First-principles data

Calculations on SnSi7 in P21/m, no. 11 with LDA yield a DOS within ~0.4 eV of EF of 0.124 states/eV per atom. Calculations on Mg3NiSi4O12 in C2, no. 5 with PBE+U yield a highest spin magnetic moment among all atomic sites of 1.810 Bohr magnetons. Calculations on Zr3TiSe8 in Pmm2, no. 25 with SevenNet-0 (machine-learned potential) (remark: doubtful: it relaxed to a cell whose proportions differ from the given one's by over 8%; without LO-TO splitting) yield a maximum zone-center phonon frequency (no LO-TO splitting) of 256 cm⁻¹. Calculations on YCd2 in P6/mmm, no. 191 (+3% biaxial strain in the (11-20) plane) with PET-MAD-S 1.6 (machine-learned potential) yield an energy relative to the unstrained structure of 13.05 meV atom⁻¹ and an average of the two in-plane principal stresses (tension taken as positive) of 2.708 GPa.